HSE gives interstitial Co in alpha-AlF3 (space group R-3c) (remark: a lower state may be missing; a charge may not be stable; this method missed its lab check) a lowest stable charge state of -2 e.
HISS predicts that a rhenium-on-silicon substitution in β-N4Si3 (spin magnetic moments of 0 and 1 μB in charge states -1 and -2, respectively, metastable in charge state -1) (remark: one charge is never the lowest (negative U); such values missed their lab check) has a vertical transition energy for radiative electron capture, initial charge state -1 of 2.78 eV, an E_abs for electron photoemission to the conduction band from q = -2 (vertical) of 4.59 eV, a vertical luminescence energy for valence-band hole capture, initial defect charge -2 of 2.04 eV and a vertical photoionisation energy for hole release from charge state -1 of 3.85 eV.
transition-state theory on rev-vdW-DF2//r2SCAN+rVV10 gives H2 adsorbed on a full inhibitor layer of (dimethylamino)trimethylsilane (bound by SiMe3(NMe2) + H* → SiC3H9* + C2H7N; 0.7 per nm²) on SiOCH model surface of methylated a-SiO2 (2.8 Si-CH3/nm², 1.4 OH/nm²) (A = 1.45 nm², P = 10 Pa) (remark: r2SCAN+rVV10 missed its lab check on layers' densities and losses; one patch of a glass that a learned potential made; the slab may have a lower form) a log₁₀ of the equilibrium fractional surface coverage of the undissociated molecule at 250 °C, reactions excluded of -6.6.
PBEsol ΔSCF on r2SCAN+rVV10 geometries gives a C atom (bonded to 3 F and C; C-F 1.33 to 1.39 Å, C-C 1.51 Å) of intact adsorbed hexafluoroacetylacetone (enol) on bare a-InGaZnO4 surface (adsorbate coverage of 0.86 per nm²) (remark: not checked against measurements; one small patch, and a learned potential made the glass; at best metastable, as a reacted form is lower; a bond of the surface opens) a chemical shift of the carbon 1s binding energy relative to carbon bound to 3 F and C in Hhfac vapour, with its heavy neighbours 1.32, 1.34, 1.35 and 1.54 Å away of -0.67 eV.
RPBE//rev-vdW-DF2 gives TiH(N(CH3)2)2Cl adsorbed on Al-terminated γ-TiAl(110) (remark: the same calculation in rev-vdW-DF2 missed its lab check) a formation energy referenced to solid Ti and gas-phase CH4, NH3, HCl and H2 of 1.38 eV.
rev-vdW-DF2 predicts that single-atom Al adsorbate on the Ru(10-11) facet has a nearest surface Ru distance from adsorbate Al of 2.50 Å.
RPBE//rev-vdW-DF2 predicts that cyclo[CCH(O)CH2CH2CCHCHCH]* + O* → cyclo[C(O)CCHCHCHCCH2CH2]* + OH* on Rh(211) has a reaction barrier referenced to the separately adsorbed reactants of 1.37 eV.
transition-state theory on r2SCAN+rVV10 predicts that the reaction NH3(g) → NH2* + H* (dissociative adsorption) at neighbouring atoms of two dimers in one row (bare Si and bare Si) on 2×1 reconstruction of the clean Si(001) surface (lateral cell area of 2.36 nm²) (remark: this method missed its lab check on barriers; the path was followed in a higher electronic state) has a log10 r (r in s⁻¹ per free site), from the gas phase at 1 Torr and 1000 °C of 4.6, a base-10 logarithm of the rate constant (s⁻¹) at 400 °C, with the adsorbed state as the initial state of 5.9, a base-10 logarithm of the rate constant (s⁻¹) at 600 °C, with the adsorbed state as the initial state of 7.4, a base-10 logarithm of the rate constant (s⁻¹) at 800 °C, with the adsorbed state as the initial state of 8.4 and a base-10 logarithm of the rate constant (s⁻¹) at 1000 °C, with the adsorbed state as the initial state of 9.1.
rev-vdW-DF2//r2SCAN+rVV10 gives the reaction C3H7Cl2Si* + H2O → C3H8Cl2OSi + H* at a full inhibitor layer of trichloro(propyl)silane (bound by Si(nPr)Cl3 + H* → SiC3H7Cl2* + HCl; 2.5 per nm²) on amorphous HfO2 film surface with an areal OH density of 6.7/nm² (slab cell with a surface area of 1.19 nm²) (remark: r2SCAN+rVV10 missed its lab check on layers' densities and losses; a higher saddle may lie on the way; a lower path may exist; one patch of a glass that a learned potential made; other bonds change too) an activation barrier from the adsorbed state of 1.48 eV and a transition-state energy relative to the separated reactants of 0.84 eV.
RPBE//rev-vdW-DF2 gives O adatom on Mo(110) precovered with 10.7 O atoms per nm² (lateral cell area: 1.12 nm²) (remark: the same calculation in rev-vdW-DF2 missed its lab check on clean surfaces; the layer has a lower arrangement that the search missed) a formation energy relative to H2O(g) and H2(g) of -0.90 eV and an adsorption energy difference from the bare surface (positive if weaker) of 0.51 eV.
transition-state theory on r2SCAN+rVV10 gives one Ne atom in Si28B24N54C8H10 model of amorphous SiBCN with 8 at.% hydrogen (remark: not checked against measurements; the glass is a bond-switching model; uncertain by an order of magnitude or more; a real film may be far more permeable; in some cells the top is approximate, as no saddle converged) a log10 of the permeability coefficient in mol/(m·s·Pa) at infinite dilution and 25 °C, median over 5 simulation cells of -20.6, a log10 of the permeability coefficient in mol/(m·s·Pa) at infinite dilution and 200 °C, median over 5 simulation cells of -18.1 and a log10 of the permeability coefficient in mol/(m·s·Pa) at infinite dilution and 400 °C, median over 5 simulation cells of -16.7.
PBE0-D3(BJ) predicts that the gas-phase reaction ZrF(NMe2)3 → ZrF(NMe2)2 + NMe2 (remark: not checked against measurements) has a bond dissociation enthalpy (BDE) at 298 K of 351.2 kJ mol⁻¹ and a molar reaction entropy Δ_rS_m at 298 K and 1 bar of 187 J/(mol K).